- Al4Pt6CaSr in P6/mmm, lattice parameters set to SrCaPt6Ga4 values: HISS calculated band gap E_g 0.00 eV
- MgPb4S2Se3 in R-3m: DFT-PBEsol (remark: doubtful: the gap is so narrow that the bands may be inverted) m_e* 0.22 mₑ
- TaNbPd4 in Cmmm, +2% biaxial strain in the (001) plane: DFT (LDA) electronic density of states near the Fermi level (within about 0.2 eV) 0.664 states/eV per atom
- CaPb2B6O12 in R-3: WC (remark: doubtful: it includes the strain energy of another functional's geometry) E_form -2.33 eV per atom